Simulation summary

1. La2Sc3Rh2 (C2/m): DFT-r2SCAN avg. Bader charge (La) 0.76 e, avg. Bader charge (Sc) 1.09 e, avg. Bader charge (Rh) -2.39 e
2. tetragonal Sr$_{2}$Mg$_{4}$Sn$_{3}$Ge (P-4m2): DFT-r2SCAN avg. Bader charge (Sr) 1.39 e, avg. Bader charge (Mg) 1.47 e, avg. Bader charge (Sn) -2.37 e, avg. Bader charge (Ge) -1.55 e
3. Y3PtO (Cmcm): DFT-r2SCAN avg. Bader charge (Y) 1.50 e, avg. Bader charge (Pt) -2.79 e, avg. Bader charge (O) -1.56 e
4. trigonal FeCo$_{5}$ (P-3m1): DFT-r2SCAN avg. Bader charge (Fe) 0.26 e, avg. Bader charge (Co) -0.05 e
5. orthorhombic CaBi$_{2}$O(BO$_{3}$)$_{2}$ (Pnma): r²SCAN+rVV10 avg. Bader charge (Ca) 1.65 e, avg. Bader charge (Bi) 1.96 e, avg. Bader charge (B) 2.40 e, avg. Bader charge (O) -1.48 e
6. Na3Cr2MoO6 (C2/m): r²SCAN+U avg. Bader charge (Na) 0.86 e, avg. Bader charge (Cr) 1.82 e, avg. Bader charge (Mo) 1.87 e, avg. Bader charge (O) -1.35 e
7. C6H7N3O (C2/c): r²SCAN+rVV10 avg. Bader charge (C) 0.42 e, avg. Bader charge (H) 0.24 e, avg. Bader charge (O) -1.26 e, avg. Bader charge (N) -0.99 e
8. tetragonal LaY$_{2}$Pd (P4/mmm): DFT-r2SCAN avg. Bader charge (La) -0.22 e, avg. Bader charge (Y) 1.12 e, avg. Bader charge (Pd) -2.02 e
9. triclinic PdV$_{3}$S$_{6}$ (P-1): DFT-r2SCAN avg. Bader charge (Pd) 0.50 e, avg. Bader charge (V) 1.54 e, avg. Bader charge (S) -0.85 e
10. orthorhombic S (P2$_{1}$2$_{1}$2$_{1}$): r²SCAN+rVV10 avg. Bader charge (S) 0.00 e
11. tetragonal MgZrRh$_{2}$ (P4/mmm): DFT-r2SCAN avg. Bader charge (Mg) 1.58 e, avg. Bader charge (Zr) 1.65 e, avg. Bader charge (Rh) -1.61 e
12. tetragonal Pd$_{12}$Cu$_{3}$Au (P4/mmm): DFT-r2SCAN avg. Bader charge (Pd) -0.07 e, avg. Bader charge (Cu) 0.31 e, avg. Bader charge (Au) -0.16 e
13. monoclinic AsSe$_{2}$ (C2): r²SCAN+rVV10 avg. Bader charge (As) 0.56 e, avg. Bader charge (Se) -0.28 e
14. orthorhombic LaMg$_{4}$Ga$_{2}$ (Cmmm): DFT-r2SCAN avg. Bader charge (La) 1.39 e, avg. Bader charge (Mg) 0.87 e, avg. Bader charge (Ga) -2.38 e
15. monoclinic CaAsI (P2$_{1}$/m): r²SCAN+rVV10 avg. Bader charge (Ca) 1.45 e, avg. Bader charge (As) -0.67 e, avg. Bader charge (I) -0.78 e
16. rhombohedral K$_{2}$Po(OH)$_{6}$ (R-3): DFT-r2SCAN avg. Bader charge (K) 0.87 e, avg. Bader charge (Po) 2.43 e, avg. Bader charge (O) -1.29 e, avg. Bader charge (H) 0.59 e
17. Ir2ZrSn (P63/mmc): DFT-r2SCAN avg. Bader charge (Ir) -1.27 e, avg. Bader charge (Zr) 1.82 e, avg. Bader charge (Sn) 0.71 e
18. tetragonal La$_{2}$Rh$_{4}$Sn$_{3}$Bi (P-4m2): DFT-r2SCAN avg. Bader charge (La) 1.61 e, avg. Bader charge (Rh) -0.96 e, avg. Bader charge (Sn) 0.20 e, avg. Bader charge (Bi) 0.04 e
19. orthorhombic ScAuZn$_{3}$ (Imm2): DFT-r2SCAN avg. Bader charge (Sc) 1.56 e, avg. Bader charge (Au) -1.25 e, avg. Bader charge (Zn) -0.10 e
20. PtRhTe2 (R3m): r²SCAN+rVV10 avg. Bader charge (Pt) -0.51 e, avg. Bader charge (Rh) -0.16 e, avg. Bader charge (Te) 0.33 e
21. orthorhombic Mg$_{7}$Rh$_{2}$Sn$_{2}$ (Immm): DFT-r2SCAN avg. Bader charge (Mg) 1.45 e, avg. Bader charge (Rh) -3.52 e, avg. Bader charge (Sn) -1.57 e
22. orthorhombic Ti$_{14}$TaNb (Amm2): DFT-r2SCAN avg. Bader charge (Ti) 0.23 e, avg. Bader charge (Ta) -1.86 e, avg. Bader charge (Nb) -1.32 e
23. triclinic SrCo(CO$_{3}$)$_{2}$ (P-1): r²SCAN+U avg. Bader charge (Sr) 1.71 e, avg. Bader charge (Co) 1.51 e, avg. Bader charge (C) 2.36 e, avg. Bader charge (O) -1.32 e
24. monoclinic Sr$_{6}$SbAs$_{2}$P (P2$_{1}$/c): r²SCAN+rVV10 avg. Bader charge (Sr) 1.39 e, avg. Bader charge (Sb) -2.06 e, avg. Bader charge (As) -2.09 e, avg. Bader charge (P) -2.12 e
25. Y2Rh2Au (P4/mbm): DFT-r2SCAN avg. Bader charge (Y) 1.69 e, avg. Bader charge (Rh) -1.20 e, avg. Bader charge (Au) -0.99 e
26. cubic Fr$_{2}$AuAsCl$_{6}$ (Fm-3m): r²SCAN+rVV10 avg. Bader charge (Fr) 0.89 e, avg. Bader charge (Au) 0.52 e, avg. Bader charge (As) 1.24 e, avg. Bader charge (Cl) -0.59 e
27. ScIrSb (F-43m): DFT-r2SCAN avg. Bader charge (Sc) 1.63 e, avg. Bader charge (Ir) -1.64 e, avg. Bader charge (Sb) 0.01 e
28. Heusler Co$_{2}$FeGe: DFT-r2SCAN avg. Bader charge (Co) -0.16 e, avg. Bader charge (Fe) 0.45 e, avg. Bader charge (Ge) -0.14 e
29. cubic TaFe (Pm-3m): DFT-r2SCAN avg. Bader charge (Ta) 0.84 e, avg. Bader charge (Fe) -0.84 e
30. GdGa (Cmcm): DFT-r2SCAN avg. Bader charge (Gd) 1.34 e, avg. Bader charge (Ga) -1.34 e
31. monoclinic RbTl$_{2}$U$_{3}$Se$_{8}$ (Cm): r²SCAN+rVV10 avg. Bader charge (Rb) 0.82 e, avg. Bader charge (Tl) 0.54 e, avg. Bader charge (U) 1.99 e, avg. Bader charge (Se) -0.99 e
32. rhombohedral RaSrTe$_{2}$ (R-3m): r²SCAN+rVV10 avg. Bader charge (Ra) 1.43 e, avg. Bader charge (Sr) 1.50 e, avg. Bader charge (Te) -1.46 e